First-principles data

When zirconium impurity atoms dissolved in dititanium nitride (Ti2N) (P4_2/mnm, tetragonal) (Δμ_i ≤ 0 and vacancy E_f ≥ 0 as the only bounds on the rich limits, no limits from other compounds) is calculated with PBEsol on r2SCAN geometries (remark: the same calculation in r2SCAN missed its lab check), the equilibrium E_a for Ti-vacancy-assisted diffusion from the ground-state site, Ti-rich is 6.30 eV and the equilibrium E_a for Ti-vacancy-assisted diffusion from the ground-state site, N-rich is 4.10 eV.

When tungsten impurity atoms dissolved in titanium disilicide (TiSi2) (Cmcm, orthorhombic) (Δμ_i ≤ 0 and vacancy E_f ≥ 0 as the only bounds on the rich limits, no limits from other compounds) is calculated with DFT (r2SCAN) (remark: this method missed its lab check; this route is in doubt), the equilibrium E_a for Ti-vacancy-assisted diffusion from the ground-state site, Ti-rich is 8.47 eV and the equilibrium E_a for Ti-vacancy-assisted diffusion from the ground-state site, Si-rich is 6.46 eV.

When rhodium impurity atoms dissolved in titanium mononitride (TiN) (Fm-3m, cubic) (Δμ_i ≤ 0 and vacancy E_f ≥ 0 as the only bounds on the rich limits, no limits from other compounds) is calculated with RPBE on r2SCAN geometries (remark: the same calculation in r2SCAN missed its lab check), the equilibrium E_a for Ti-vacancy-assisted diffusion from the ground-state site, Ti-rich is 4.64 eV, the equilibrium E_a for N-vacancy-assisted diffusion from the ground-state site, Ti-rich is 2.94 eV, the equilibrium E_a for Ti-vacancy-assisted diffusion from the ground-state site, N-rich is 2.26 eV and the equilibrium E_a for N-vacancy-assisted diffusion from the ground-state site, N-rich is 7.62 eV.

We ran DFT (r2SCAN) on beryllium impurity atoms dissolved in RuTi (Pm-3m, cubic) (Δμ_i ≤ 0 and vacancy E_f ≥ 0 as the only bounds on the rich limits, no limits from other compounds) (remark: this method missed its lab check; may not be converged with the cell's size; this route is in doubt) and found that its equilibrium E_a for Ti-vacancy-assisted diffusion from the ground-state site, Ru-rich is 5.18 eV and its equilibrium E_a for Ti-vacancy-assisted diffusion from the ground-state site, Ti-rich is 8.05 eV.